Calculated properties

| Formula | Space group | Case | Functional | Remark | Net p spin on the atom (in its PAW sphere) [electrons] |
|---|---|---|---|---|---|
| zircon-type HfSiO4 | - | Al–La complex (Al_{Si}–La_{Hf}), charge -1, spin 1/2, about C1 symmetry, nucleus: O with 1 Al at 1.75 Å and 2 Hf at 2.05 to 2.80 Å, with the most spin | HSE06 | - | 0.593 |
| alpha-Al2O3 | - | Ca–Hf complex (Ca_{Al}–Hf_{Al}), charge +2, spin 1, about C1 symmetry, nucleus: O with 4 Al at 1.88 to 2.16 Å and 1 O at 2.13 Å, 7.15 Å from the atom with the most spin | HSE06 | - | 0.409 |
| wurtzite AlN | - | Ge–Mg complex (Ge_{Al}–Mg_{Al}), charge +1, spin 1/2, about Cs symmetry, nucleus: N with 4 Al at 1.88 to 1.90 Å, 2.9 Å from the atom with the most spin | HSE06 | - | 0.044 |
| alpha-quartz SiO2 | P3221 | Al on Si's site next to Ga on Si's site, charge -1, spin 1/2, about C1 symmetry, nucleus: O with 1 Si at 1.58 Å and 1 Al at 1.71 Å, 2.71 Å from the atom with the most spin | HSE06 | - | 0.031 |
| β-Ga2O3 | - | Pt-for-Ga substitution, charge 0, spin 1/2, on the Ga site with 6 O at a mean 2.00 Å, about C1 symmetry, nucleus: O with 2 Ga at 1.84 to 1.95 Å and 1 Pt at 2.02 Å, 2.02 Å from the atom with the most spin | HSE06 | - | 0.010 |
| monoclinic ZrO2 | - | La–N complex (La_{Zr}–N_{O}), charge -1, spin 1/2, on the O site with 4 Zr at a mean 2.21 Å, about C1 symmetry, nucleus: O with 3 Zr at 2.05 to 2.13 Å, 2.83 Å from the atom with the most spin | HSE06 | this charge is never the stable one | 0.010 |
| rutile GeO2 | P42/mnm | Fe on Ge's site, charge +1, spin 3/2, about D2h symmetry, nucleus: O with 3 Ge at 1.87 to 1.90 Å, 3.44 Å from the atom with the most spin, mean of 4 alike | HSE06 | - | 0.007 |
| c-BN | - | C–Mg complex (C_{N}–Mg_{B}), charge +1, spin 1/2, about C1 symmetry, nucleus: N with 4 B at 1.55 to 1.58 Å, 2.39 Å from the atom with the most spin | HSE06 | probably depends on the cell's size | 0.047 |
| wurtzite ZnO | - | Ag–vacancy complex (Ag_{Zn}–V_{Zn}), charge +1, spin 1, about C1 symmetry, nucleus: O with 3 Zn at 1.96 to 2.00 Å and 1 Ag at 2.25 Å, 6.22 Å from the atom with the most spin | HSE06 | the ground state is unsure | 0.142 |
| HfZrO4 | Pc | Ga–N complex (Ga_{Hf}–N_{O}), polar orthorhombic phase, Hf and Zr in alternate (001) planes, charge -1, spin 1/2, on the O site with 2 Hf and 1 Zr at a mean 2.11 Å, about C1 symmetry, nucleus: O with 1 Hf at 2.03 Å and 2 Zr at 2.03 to 2.13 Å, 2.91 Å from the atom with the most spin | HSE06 | this charge is never the stable one | 0.012 |
| wurtzite GaN | P6_3mc | Fe–Li complex (Fe_{Ga}–Li_{i}), charge +1, spin 5/2, about Cs symmetry, nucleus: N with 3 Ga at 1.94 to 1.95 Å and 1 Fe at 1.96 Å, 1.96 Å from the atom with the most spin, mean of 2 alike | HSE06 | - | 0.105 |
| anatase TiO2 | - | Cr-for-Ti substitution, charge +1, spin 1/2, about Cs symmetry, nucleus: O with 1 Cr at 1.78 Å and 2 Ti at 2.02 to 2.03 Å, 1.78 Å from the atom with the most spin | HSE06 | - | -0.034 |
| monoclinic HfO2 | - | Zr–Cu complex (Zr_{Hf}–Cu_{i}), charge +2, spin 1/2, about C1 symmetry, nucleus: O with 1 Cu at 1.91 Å and 3 Hf at 2.15 to 2.21 Å, 1.91 Å from the atom with the most spin | HSE06 | - | 0.077 |
| A-La2O3 | - | Hf–vacancy complex (Hf_{La}–V_{La}), charge +1, spin 1/2, about C1 symmetry, nucleus: O with 1 O at 1.33 Å and 2 La at 2.63 to 2.79 Å, part of the defect and with the most spin | HSE06 | a lower, rearranged state exists | 0.468 |
| bixbyite In2O3 | Ia-3 | N on O's site next to Sn on In's site, charge +1, spin 1/2, on the In site with 6 O at a mean 2.18 Å, about C1 symmetry, nucleus: O with 4 In at 2.16 to 2.23 Å, 2.81 Å from the atom with the most spin | HSE06 | - | 0.040 |